## freestanding (101)-oriented ZrO2 thin film 8 cation layers thick, cut from the ferroelectric orthorhombic Pca2_1 phase, bulk P along [001], NH3 surface density of 1 per 37 Å² on each of the two faces
r2SCAN+rVV10 results
remark: not checked against measurements; it may have no barrier to the lower form; only metastable
layer-averaged bond length for cation layer 1 (layer 1 at the positive polar face): 2.097 angstrom
layer-averaged bond length for cation layer 2 (layer 1 at the positive polar face): 2.120 angstrom
layer-averaged bond length for cation layer 3 (layer 1 at the positive polar face): 2.135 angstrom
layer-averaged bond length for cation layer 4 (layer 1 at the positive polar face): 2.124 angstrom
layer-averaged bond length for cation layer 5 (layer 1 at the positive polar face): 2.134 angstrom
layer-averaged bond length for cation layer 6 (layer 1 at the positive polar face): 2.136 angstrom

## a free-standing (100) film of 3 cation layers cut from tetragonal (P42/nmc) HfO2, indexed on a 3.6 × 3.6 × 5.2 Å cell, bare
r2SCAN+rVV10 results
remark: not checked against measurements; the film left that phase as it relaxed, and what it became depends on the search
average bond length in cation layer 1 from the surface (averaged over both surfaces): 2.070 angstrom
average bond length in cation layer 2 from the surface (averaged over both surfaces): 2.097 angstrom

## cubic AlN (110) slab model (rock salt, Fm-3m, 10 cation layers, no substrate), nothing adsorbed on either face
r2SCAN+rVV10 results
remark: not checked against measurements
average bond length in cation layer 1 from the surface (averaged over both surfaces): 1.957 angstrom
average bond length in cation layer 2 from the surface (averaged over both surfaces): 1.995 angstrom
average bond length in cation layer 3 from the surface (averaged over both surfaces): 2.016 angstrom
average bond length in cation layer 4 from the surface (averaged over both surfaces): 2.013 angstrom
average bond length in cation layer 5 from the surface (averaged over both surfaces): 2.015 angstrom

## a free-standing (110) film of 8 cation layers cut from tetragonal (P42/nmc) Hf0.5Zr0.5O2, indexed on a 3.6 × 3.6 × 5.2 Å cell, Hf and Zr in alternate planes, bare
r2SCAN+rVV10 results
remark: not checked against measurements; it may have no barrier to the lower form; only metastable
average bond length in cation layer 1 from the surface (averaged over both surfaces): 2.063 angstrom
average bond length in cation layer 2 from the surface (averaged over both surfaces): 2.127 angstrom
average bond length in cation layer 3 from the surface (averaged over both surfaces): 2.142 angstrom
average bond length in cation layer 4 from the surface (averaged over both surfaces): 2.144 angstrom

## free-standing brookite TiO2(010) slab with 5 cation layers, indices based on a 9.2 × 5.4 × 5.1 Å unit cell, bare surfaces
r2SCAN+rVV10 results
remark: not checked against measurements
average bond length in cation layer 1 from the surface (averaged over both surfaces): 1.873 angstrom
average bond length in cation layer 2 from the surface (averaged over both surfaces): 1.931 angstrom
average bond length in cation layer 3 from the surface (averaged over both surfaces): 1.938 angstrom

## cubic MgO (100) slab model (rock salt, Fm-3m, 7 cation layers, no substrate), bare 3×3 slab
r2SCAN+rVV10 results
remark: not checked against measurements
average bond length in cation layer 1 from the surface (averaged over both surfaces): 2.091 angstrom
average bond length in cation layer 2 from the surface (averaged over both surfaces): 2.098 angstrom
average bond length in cation layer 3 from the surface (averaged over both surfaces): 2.094 angstrom
average bond length in cation layer 4 from the surface (averaged over both surfaces): 2.094 angstrom

## a free-standing (11-20) film of 10 cation layers cut from wurtzite (P63mc) GaN, at +2% biaxial strain, bare
r2SCAN+rVV10 results
remark: not checked against measurements
average bond length in cation layer 1 from the surface (averaged over both surfaces): 1.874 angstrom
average bond length in cation layer 2 from the surface (averaged over both surfaces): 1.961 angstrom
average bond length in cation layer 3 from the surface (averaged over both surfaces): 1.975 angstrom
average bond length in cation layer 4 from the surface (averaged over both surfaces): 1.966 angstrom
average bond length in cation layer 5 from the surface (averaged over both surfaces): 1.967 angstrom

## free-standing β-Ga2O3 (001) slab (C2/m phase) with 6 cation layers, indices referred to a 12.2 × 3.0 × 5.8 Å cell, in-plane lattice parameters optimized, as-cut areas used, clean surfaces
r2SCAN+rVV10 results
remark: not checked against measurements
average bond length in cation layer 1 from the surface (averaged over both surfaces): 1.921 angstrom
average bond length in cation layer 2 from the surface (averaged over both surfaces): 1.918 angstrom
average bond length in cation layer 3 from the surface (averaged over both surfaces): 1.923 angstrom

## free-standing (001)-cut membrane of rutile-structured GeO2 (P42/mnm) comprising 16 cationic layers, nothing adsorbed on either face
r2SCAN+rVV10 results
remark: not checked against measurements
average bond length in cation layer 1 from the surface (averaged over both surfaces): 1.792 angstrom
average bond length in cation layer 2 from the surface (averaged over both surfaces): 1.933 angstrom
average bond length in cation layer 3 from the surface (averaged over both surfaces): 1.887 angstrom
average bond length in cation layer 4 from the surface (averaged over both surfaces): 1.894 angstrom
average bond length in cation layer 5 from the surface (averaged over both surfaces): 1.885 angstrom
average bond length in cation layer 6 from the surface (averaged over both surfaces): 1.889 angstrom

## free-standing (11-20) film of 5 cation layers cut from hexagonal (P-3m1) La2O3, indices based on a 3.9 × 3.9 × 6.1 Å unit cell, bare surfaces
r2SCAN+rVV10 results
remark: not checked against measurements
average bond length in cation layer 1 from the surface (averaged over both surfaces): 2.330 angstrom
average bond length in cation layer 2 from the surface (averaged over both surfaces): 2.460 angstrom
average bond length in cation layer 3 from the surface (averaged over both surfaces): 2.456 angstrom

## 2-cation-layer CeO2(111) slab (fluorite, Fm-3m) in vacuum, nothing adsorbed on either face
r2SCAN+rVV10 results
remark: not checked against measurements
average bond length in cation layer 1 from the surface (averaged over both surfaces): 2.339 angstrom